Calculated properties

Calculations on the perovskite phase of AgNbO$_{3}$ (SG P21/c, σ$_{ij}$ = 0, pseudocubic a ≤ b ≤ c) with r2SCAN+rVV10 yield a lattice constant a of 3.911 Å, a lattice constant b of 3.911 Å, a lattice constant c of 3.958 Å and a volume per formula unit of 60.52 Å³. Calculations on the gas-phase reaction SiF3(NMe2) → SiHF3 + MeN=CH2 with ωB97M-V//PBE0-D3(BJ) (remark: not checked against measurements) yield a reaction enthalpy at 298 K of 170.6 kJ/mol, a Gibbs energy of reaction at 298 K and 1 bar of 123 kJ/mol, a Gibbs energy of reaction at 500 K and 1 bar of 90 kJ/mol and a Gibbs energy of reaction at 700 K and 1 bar of 57 kJ/mol. With HSE06 on r2SCAN geometries, we obtain for cleavage fracture along a (111) sheet of H_i defects in Si (space group Fd$\bar{3}$m) (H areal density 1.95 nm⁻², i.e. 1 per 4 in-plane primitive cells, uncharged cell, interlayer spacing 2.36 Å at the cut) (remark: not checked against measurements; may depend on the slab's thickness; less certain, as the guest may lift the face's reconstruction) a change in the relaxed work of separation per H atom (its segregation energy from the crystal to the new surface, negative if it embrittles) of -2.60 eV, a relative change in the relaxed work of separation (from the pure crystal's) of -26.5 % and a relaxed work of separation (both faces together) of 2.25 J/m². Calculations on an O atom (bonded to 3 Ga at 1.83 to 1.95 Å) in amorphous In-Ga oxide (In:Ga = 1:2) (defect-free, quenched sample 1) with r2SCAN with semicore states (remark: such values missed their lab check; a learned potential made the glass) yield a quadrupole coupling C_Q of ¹⁷O of 4.35 MHz.